{"formula": "SiH2I2 adsorbate on a tetragonal WSi2(112) slab with Si termination and a pre-existing F adlayer of 14.5 atoms nm⁻²", "case": "surface cell area 1.24 nm²", "xc": "RPBE//rev-vdW-DF2", "remark": "the same calculation in rev-vdW-DF2 missed its lab check on clean surfaces; the surface itself rearranges; the layer rearranges into a lower form than its reference; may include a further rebuilding of the surface", "binding energy to the surface (negative if bound) [eV]": 0.28, "change in adsorption energy relative to the clean surface (positive = weaker binding) [eV]": 0.10}
{"formula": "amorphous In-Ga-Zn oxide (In:Ga:Zn = 4:2:3)", "case": "Zn atom (bonded to 4 O; 2.98 Å from the defect) at an O vacancy holding one H (charge -1; as H on metal; the missing O was bonded to 1 In, 1 Ga and 1 Zn; nearest metals Ga at 1.8 Å, Zn at 2.5 Å, In at 2.6 Å, Zn at 3.0 Å and In at 3.5 Å)", "xc": "DFT-r2SCAN", "remark": "not checked against measurements; a learned potential made the glass; it may ionize in a larger cell; metals trap two of the electrons, and in HSE06 such forms are almost never as stable as charge +1; without the cell's charged background, about 0.2 eV higher per unit of positive charge; with the core hole its sign may differ", "initial-state contribution to the Zn 1s binding energy shift from the average over Zn atoms in the defect-free film [eV]": 0.47, "Zn 1s binding energy shift in the initial-state approximation, relative to the same atom without the defect [eV]": 0.10}